Calculated properties

crystal & symmetry & system & theory & remark & result \\
\hline
gaseous SiF(SH) & - & name: fluoro(sulfanyl)silicon & binary-encounter-Bethe (BEB) theory on G0W0 levels//ωB97X-D3(BJ) & not checked against measurements & total electron-impact ionization cross section Q$_{ion}$(70 eV) 8.31 Å²; total electron-impact ionization cross section Q$_{ion}$(100 eV) 7.97 Å²; total electron-impact ionization cross section Q$_{ion}$(200 eV) 6.24 Å²; total electron-impact ionization cross section Q$_{ion}$(500 eV) 3.64 Å²; total electron-impact ionization cross section Q$_{ion}$(1000 eV) 2.20 Å² \\
gaseous PH2(hmds) & - & name: (bis(trimethylsilyl)amino)phosphine & binary-encounter-Bethe (BEB) theory on Hartree-Fock orbitals with an ωB97M-V threshold & not checked against measurements & energy of the electron-impact ionisation cross-section maximum 70 eV \\
H_i in a-In-Si-O (In:Si = 5:1) & - & simulation cell of 155 atoms, sample ID 1 & r²SCAN + transition-state theory & a learned potential made the glass; the activation energy is too high, to judge by measurements on In-Ga-Zn oxides & defect diffusivity at 100 °C in charge state +1, as log10(D in cm²/s) -17.8; defect diffusivity at 200 °C in charge state +1, as log10(D in cm²/s) -14.5; defect diffusivity at 300 °C in charge state +1, as log10(D in cm²/s) -12.3; defect diffusivity at 400 °C in charge state +1, as log10(D in cm²/s) -10.7 \\
amorphous In-Ga mixed oxide with a molar In-to-Ga ratio of 1:2 & - & O atom (neighbours Ga at 1.80 Å (which has 4 O), Ga at 1.90 Å (4 O), In at 2.20 Å (5 O); 2.41 Å from the defect) at interstitial H (charge -1; as H on metal; nearest metals Ga at 1.7 Å, In at 1.9 Å, In at 2.4 Å, Ga at 2.9 Å and Ga at 3.4 Å) & LAK on r²SCAN geometries & such values missed their lab check; a learned potential made the glass; usually not the lowest form at this charge & ¹⁷O quadrupole coupling C_Q (eQV_zz/h) 3.11 MHz; quadrupolar asymmetry parameter η$_Q$ 0.77 \\
interstitial H near the nitrided SiO$_2$/4H-SiC(11$\bar{2}$0) interface & - & 3.7 Å into the 4H-SiC from interface 1, bonded to 1 C + 1 Si at charge +1, bonded to 3 Si at charge -1, Fermi level at the VBM of 4H-SiC, against H2 molecules & HISS & one site in one model; not checked against measurements & formation energy for a defect charge of +1 0.24 eV; formation energy for a defect charge of 0 3.02 eV; formation energy for a defect charge of -1 4.69 eV \\
lone Sn adatom at a step of Ag(100) whose edge runs along a close-packed row & - & - & r²SCAN+rVV10 & this method missed its lab check on barriers & energy barrier for adatom hops across the upper terrace 0.627 eV; ledge diffusion barrier, hopping at the foot of the step 0.323 eV; E$_a$ for step descent by hopping (initial state at the upper step edge) 0.978 eV; saddle-point energy for hopping down the step relative to the terrace-diffusion saddle point 0.382 eV; downhill exchange barrier at the step, from the upper edge 0.345 eV; ES barrier for descent by exchange, E$_{saddle}$(step) − E$_{saddle}$(terrace) -0.252 eV \\
2H-WS2 & P63/mmc & vacancy of W next to interstitial H, 2H polytype, at the measured lattice, charge 0, Cs symmetry, local vibrational mode: the 3rd highest of 3, a bend or wag of H across its bond to S & r2SCAN & - & proportion of the vibrational mode's kinetic energy localised on the hydrogen of the defect 0.95; modal KE fraction (S neighbour, 1.35 Å from defect H) 0.05; angle of the mode eigenvector to the crystallographic c axis at the defect's hydrogen atom 89 degrees \\
sapphire (Al$_2$O$_3$) & - & Zn–Ge complex ($\mathrm{Zn_{Al}}$–$\mathrm{Ge_{Al}}$), charge +1, spin 1/2, about C1 symmetry, nucleus: Zn with 6 O at 1.92 to 2.18 Å, part of the defect, 2.08 Å from the atom with the most spin & HSE06 & the isotropic part lacks core polarization & a$_{iso}$(⁶⁷Zn) -71.5 MHz; Zn-67 anisotropic HFCC A$_{dip}$ (A∥ = A$_{iso}$ + 2A_dip) -18.8 MHz \\
amorphous Ga-Zn mixed oxide with a molar Ga-to-Zn ratio of 1:1 & - & O atom (bonded to 2 Ga and 1 Zn at 1.86 to 1.96 Å), defect-free quenched configuration #7 & HSE06 on r²SCAN geometries & such values missed their lab check; a learned potential made the glass & ¹⁷O quadrupole coupling C_Q (eQV_zz/h) 5.52 MHz \\
formation of InFCl2(H2O) and In(OH)3(H2O) from HF and In(OH)2(OInCl2(H2O))(H2O) in aqueous solution & - & undissociated solutes at 1 mol L⁻¹ in pure water, no explicit solvent molecules & ωB97M-V/SMD//B3LYP-D4 & checked against only a few measurements; the continuum hydrates HF too weakly & ΔG$_{rxn}$ at 25 °C 5.3 kJ/mol; reaction electronic energy 27.3 kJ/mol \\
amorphous phase of In-Ga-Zn-O with 2:1:1 cation stoichiometry & - & Zn atom (bonded to 4 O; 3.19 Å from the defect) at an O vacancy with one H 2.3 Å away (charge -1; as H on metal; the missing O was bonded to 1 In and 2 Ga; the metals nearest to the vacant site are Ga at 1.7 Å, In at 1.7 Å, Ga at 2.2 Å, Zn at 3.2 Å and In at 3.2 Å) & LAK on r²SCAN geometries & such values missed their lab check; a learned potential made the glass; it may ionize in a larger cell; metals trap two of the electrons, and in HSE06 such forms are almost never as stable as charge +1; the sign means little, as η is near 1 & ⁶⁷Zn NMR quadrupolar coupling parameter C_Q -26.3 MHz \\
GaAs & F-43m & Be on Ga's site at the Ga core of the perfect 60° dislocation, Burgers vector 1/2⟨110⟩, line along ⟨110⟩, glide plane (111), core structure: glide set, with a 5/7 ring and a single period, one defect per 16.0 Å of line & dielectric-dependent r²SCAN hybrid on r²SCAN geometries & the same calculation in r2SCAN missed its lab check in Si; includes the potential of a charged line, which depends on the cell & segregation energy to the dislocation for charge state -1, sign chosen so that positive means attraction 0.29 eV \\
TaSi2 & P6222 & free-standing 0.87 nm thick (0001) film, 4 atomic layers & PBEsol + non-self-consistent spin-orbit coupling on rescaled r²SCAN geometries & - & DOS at E$_F$ 0.640 states/(eV atom) \\
O vacancy with 2 La in place of 2 Hf beside it near the interface of amorphous HfO2 on monolayer MoS2 & - & 1.1 angstroms inside the HfO$_2$ (amorphous) from interface 1 & HISS & one site in one model; shallow levels aren't counted; a nearby site is lower; a lower state of another sort isn't counted & equilibrium charge state at E$_F$ = E$_{VBM}$ of monolayer MoS$_2$ 2 e; most stable charge state for E$_F$ at the CBM of single-layer MoS$_2$ 0.00 e \\
wurtzite-type Zn$_{0.67}$Mg$_{0.33}$O with beryllium substituted on 4.17% of the cation sites & - & fully relaxed, one Zn$_{30}$Mg$_{16}$Be$_2$O$_{48}$ SQS, lowest unconstrained polarization switching pathway found for 48 f.u. & LDA & not checked against measurements & polarization reversal barrier 56.1 meV per formula unit \\
AlH$_3$(N(CH$_3$)$_3$) adsorbed on Al/Rh-terminated RhAl(110) precovered with 3.0 CH$_2$CHCH$_2$ per nm² & - & 1.01 nm² surface supercell & rev-vdW-DF2 & this method missed its lab check on clean surfaces; it may split as it lands & E$_{ads}$ − E$_{ads}$(clean surface), positive if weaker 0.86 eV \\
single Pt_Si defect in the first atomic layer of TiSi(210) (Si/Ti termination) & - & unit-cell axes b < c < a & rev-vdW-DF2 & this method missed its lab check on pure metals & substitution energy E$_{sub}$ (Pt on the Si site, elemental solid reference states) 0.58 eV; seg. energy (ref. like site at depth 5.0 Å, negative favors this site) 0.10 eV \\
HfO$_2$ on SiO$_2$ (both amorphous) & - & interstitial O (charge 0; 2.2 Å into the amorphous SiO2 from the interface; nearest its centre are O at 0.0 Å, O at 1.5 Å and Si at 1.7 Å) in a stack & PBEsol on HSE06 geometries & atoms' shifts narrowly missed their lab check; one small model of the interface & defect-induced chemical shift of the silicon 2p binding energy (initial state, one atom, lower-valued of 2 environments at 3.6 Å from the defect centre) 0.04 eV; defect-induced initial-state Si 2p binding-energy shift for one atom 3.6 Å from the defect center (higher-valued of 2 site types at that distance) 0.11 eV; defect-induced Si 2p core-level binding-energy shift without final-state effects, for an individual atom 3.7 Å from the defect centre 0.02 eV \\
CH$_4$ on a free-standing MoSe$_2$ monolayer & - & adsorbed as the whole molecule, 0.66 per square nanometre & ωB97M-V//r²SCAN+rVV10 & not checked against measurements & E$_{ads}$ (negative for stable adsorption) -0.14 eV \\
oxidative addition reaction Rh(CH$_2$CHCH$_2$)(CO)$_2$ + SiHCl$_3$ → RhH(CH$_2$CHCH$_2$)(SiCl$_3$)(CO)$_2$ in the gas phase & - & - & ωB97M-V//ωB97X-D3(BJ) & this method missed its lab check on transition metals' reaction enthalpies; a species has a lower, rearranged form & enthalpy change of the reaction at 298 K -50.5 kJ/mol; Δ$_r$G(100 °C, 1 bar) 15.5 kJ/mol; Δ$_r$G(200 °C, 1 bar) 33.8 kJ/mol; Δ$_r$G(300 °C, 1 bar) 52.0 kJ/mol; Δ$_r$G(400 °C, 1 bar) 70.1 kJ/mol \\
AlN & - & vacancy–Zn complex ($\mathrm{V_{N}}$–$\mathrm{Zn_{Al}}$), charge +1, spin 1/2, about Cs symmetry, nucleus: Zn with 3 N at 1.95 to 1.97 Å, part of the defect, 3.38 Å from the atom with the most spin & DD-PBE0 on HSE06 geometries & - & ⁶⁷Zn electric quadrupole coupling e²qQ/h 60.7 MHz; integrated spin magnetization in the atom's Voronoi volume 0.124 electrons \\
amorphous phase of In-Ga-Zn-O with 2:3:1 cation stoichiometry & - & O atom (bonded to 2 Ga and 1 Zn; 3.14 Å from the defect) at an O vacancy (charge +2; the missing O was bonded to 2 In and 2 Ga; nearest metals Ga at 2.4 Å, In at 2.5 Å, Ga at 2.6 Å, In at 2.9 Å and In at 3.6 Å) & r2SCAN & not checked against measurements; a learned potential made the glass; without the cell's charged background, about 0.2 eV higher per unit of positive charge; with the core hole its sign may differ & initial-state ΔBE(O 1s) vs. the O mean in the defect-free film 0.21 eV; initial-state O 1s core-level binding energy shift relative to the same atom in the defect-free structure 0.60 eV \\
clean Al(111) & - & Cl atom (in Cl4W; bonded to W, and to Al of the surface; one of 2 alike) of the adsorbed product of the step WCl5 → WCl4* + Cl*, adsorbate coverage of 0.91 per nm² & RPBE ΔSCF on r²SCAN+rVV10 geometries & not checked against measurements; the product may have lower forms & Cl 2p3/2 binding energy shift relative to Cl bonded to H in gas-phase HCl (work function of the adsorbate-free surface added) -4.33 eV \\
ZrHfO$_4$ & Pc, no. 7 & vacancy–vacancy complex ($\mathrm{V_{Zr}}$–$\mathrm{V_{O}}$), O site, 1 Hf + 2 Zr neighbours at a mean 2.11 Å, net moment 1 μB at charge -1 and 0 μB at charge -2 & HSE06 & one charge is never the lowest (negative U) & trap level E$_t$ − E$_v$ (-/2-) 1.37 eV; trap depth E$_c$ − E$_t$ (-/2-) 4.25 eV \\
oxygen-vacancy–sulfur complex near the interface of an amorphous SiO$_2$ film on amorphous InGaZnO$_4$ & - & 1.3 angstroms inside the InGaZnO$_4$ (amorphous) from interface 1 & r2SCAN & one site in one model; a lower structure may be missing; the passivant doesn't stay bonded at the defect; includes a wider rearrangement of the stack; an unsure charge correction; its depth differs with its charge; not checked against measurements & detachment energy of sulfur as a free atom when the Fermi level lies at the valence band edge of amorphous InGaZnO$_4$ 7.18 eV; energy gain on capture of a free S atom (positive if bound), Fermi level at the centre of the a-InGaZnO$_4$ gap 4.16 eV \\
V$_2$N & P$\bar{3}$1m, no. 162 & vacancy-mediated Sn diffusion, substituting for V, as a complex with a vacant V site & PBEsol on r²SCAN geometries & the same calculation in r2SCAN missed its lab check & diffusion activation energy at constant vacancy concentration 2.29 eV \\
oxygen-doped BP (F-43m) with a dopant concentration of 6.7×10²⁰ atoms/cm³ (1.56% of the phosphorus replaced) & - & without spin-orbit coupling, r2SCAN cell size and shape kept as before doping, periodically spaced neutral dopants, local point group 3m & LAK on r²SCAN geometries & not checked against measurements & net magnetic moment per dopant 1 μB; local magnetic moment of O 0.04 μB; spin magnetic moment on the atoms coordinating O 0.33 μB \\
2H-WSe$_2$ & - & N–Cl complex ($\mathrm{N_{Se}}$–$\mathrm{Cl_{Se}}$), 2H polytype, at the measured lattice, charge 0, C3v symmetry, local vibrational mode: the 3rd highest of 3, mostly of atoms other than the defect's N and Cl, in a phonon gap & PBEsol & its lab check passed, but had no case like this & harmonic wavenumber 166 cm-1 \\
ScAl$_3$ & Pm$\bar{3}$m, no. 221 & magnesium atoms randomly occupying aluminum lattice sites, 12.0 defects per 100 lattice sites, i.e. 16% of the Al sublattice & LDA on PBEsol geometries & - & DOS at E$_F$ 0.36 states/(eV atom) \\
gas-phase dissociative ionization e⁻ + SnH3(hmds) → SnH2(hmds)⁺ + H + 2 e⁻ & - & hmds: bis(trimethylsilyl)amido & B2GP-PLYP-D3(BJ)//ωB97X-D3(BJ) & not checked against measurements & thermochemical threshold at 0 K 9.55 eV \\
Ru(10-10) with 6.5 Cl per nm² on its terrace & - & etch step *RuOCl + *Cl → RuOCl2(g) (the Ru is an adatom, and takes Cl from the terrace), 0.92 nm² cell & RPBE//r²SCAN+rVV10 & not checked against measurements; its electronic state is in doubt; r2SCAN+rVV10's magnetism here may be an artefact & reaction energy to the adsorbed products, before desorption 0.31 eV; reaction energy to the adsorbed product in its lowest form found -0.14 eV \\
reaction of [Fe(C$_5$H$_7$O$_2$)(H$_2$O)$_4$]²⁺ with C$_5$H$_7$O$_2$⁻ in water to give [Fe(C$_5$H$_7$O$_2$)$_2$(H$_2$O)$_2$]⁺ and 2 H$_2$O & - & ligand, in any protonation state: acetylacetonate & ωB97M-V/SMD//B3LYP-D4 with 12 explicit outer waters & this method missed its lab check; the method's mean absolute error on like measurements is 2.5 log units & log10 of the association constant at 25 °C 11.2; ΔG°_rxn(25 °C) -63.7 kJ/mol \\